First-principles data

HSE06 gives an Ag dopant on a Mg site (Ag<sub>Mg</sub>) (site 1 of 3) in Mg<sub>3</sub>Zr<sub>2</sub>Ga<sub>3</sub> [Pmmm, No. 47] (1 in every 12 substituted) a D(E) averaged from about 0.4 eV below to about 0.4 eV above E<sub>F</sub> of 0.282 states/eV per atom. PBEsol gives an Ir dopant on a Ru site (Ir<sub>Ru</sub>) (14-fold site) in CaNb<sub>2</sub>Ru<sub>3</sub> [P4/mmm, No. 123] (1 in every 12 substituted) a D(E) averaged from about 0.4 eV below to about 0.4 eV above E<sub>F</sub> of 0.785 states/eV per atom. r2SCAN predicts that a Mn dopant on a Ru site (Mn<sub>Ru</sub>) in V<sub>3</sub>Mo<sub>2</sub>Ru [P4/mmm, No. 123] (1 in every 4 substituted) has a D(E) averaged from about 0.4 eV below to about 0.4 eV above E<sub>F</sub> of 0.627 states/eV per atom. BEEF-vdW predicts that a two-dimensional crystal of VTe<sub>5</sub> has a D(E) averaged from about 0.4 eV below to about 0.4 eV above E<sub>F</sub> of 0.344 states/eV per atom, a spin polarisation near the Fermi level of 41.35 % and a largest single-site spin moment (m<sub>max</sub>) of 1.269 μB. PBEsol gives a Ru dopant on a Co site (Ru<sub>Co</sub>) in Hf<sub>2</sub>MnCo<sub>3</sub> [R-3m, No. 166] (1 in every 12 substituted) a D(E) averaged from about 0.4 eV below to about 0.4 eV above E<sub>F</sub> of 1.116 states/eV per atom, a spin polarisation near the Fermi level of 1.93 % and a largest single-site spin moment (m<sub>max</sub>) of 1.855 μB. HSE06 predicts that a neutral Co vacancy (site 3 of 6) in Ta2NbMoCo12 [C2] (32-atom cell) has a D(E) averaged from about 0.4 eV below to about 0.4 eV above E<sub>F</sub> of 0.473 states/eV per atom. WC gives a neutral Cu interstitial in CuAsSe [Pnma] (24-atom cell) a D(E) averaged from about 0.4 eV below to about 0.4 eV above E<sub>F</sub> of 0.181 states/eV per atom. PBEsol predicts that a Cl dopant on a N site (Cl<sub>N</sub>) (site 2 of 7) in HfZr<sub>5</sub>TiN<sub>7</sub> [Cm, No. 8] (1 in every 21 substituted) has a D(E) averaged from about 0.4 eV below to about 0.4 eV above E<sub>F</sub> of 0.351 states/eV per atom. LDA (VWN) gives a Pd dopant on a Fe site (Pd<sub>Fe</sub>) (next to 8 Fe) in D03 triiron silicide (with 16.7% palladium) a D(E) averaged from about 0.4 eV below to about 0.4 eV above E<sub>F</sub> of 0.944 states/eV per atom, a spin polarisation near the Fermi level of -21.77 %, a total magnetization of the cell of 10.01 μB and a largest single-site spin moment (m<sub>max</sub>) of 2.016 μB. PBEsol gives As substituting for Si in Ir2AuSi2 [I4/mmm] (1 in 18) a D(E) averaged from about 0.4 eV below to about 0.4 eV above E<sub>F</sub> of 0.199 states/eV per atom. LDA predicts that Ca5Ir3O12 [P-62m] has a D(E) averaged from about 0.4 eV below to about 0.4 eV above E<sub>F</sub> of 0.538 states/eV per atom. PBEsol predicts that a neutral Hf-site vacancy (V<sub>Hf</sub>) in LaHfRh<sub>2</sub> [P4/mmm, No. 123] (calculated in a cell of 32 atoms) has a D(E) averaged from about 0.4 eV below to about 0.4 eV above E<sub>F</sub> of 0.737 states/eV per atom. LDA predicts that Ti<sub>2</sub>GaN [P6<sub>3</sub>/mmc, No. 194] has a D(E) averaged from about 0.4 eV below to about 0.4 eV above E<sub>F</sub> of 0.438 states/eV per atom. PBEsol gives Hf<sub>7</sub>NbRh<sub>2</sub>Zn<sub>2</sub> [Cm, No. 8] (near pair) a D(E) averaged from about 0.4 eV below to about 0.4 eV above E<sub>F</sub> of 0.663 states/eV per atom. LDA gives a neutral Pd antisite on the Y site (Pd<sub>Y</sub>) (8-fold site) in Y<sub>3</sub>Ir<sub>2</sub>Pd [Cmmm, No. 65] (calculated in a cell of 24 atoms) a D(E) averaged from about 0.4 eV below to about 0.4 eV above E<sub>F</sub> of 0.476 states/eV per atom. r²SCAN+D3(BJ)-ATM predicts that a neutral Mg-on-Zr antisite (site 5 of 5) in Mg3HfZr12 [P4/mmm] (32-atom cell) has a D(E) averaged from about 0.4 eV below to about 0.4 eV above E<sub>F</sub> of 1.063 states/eV per atom.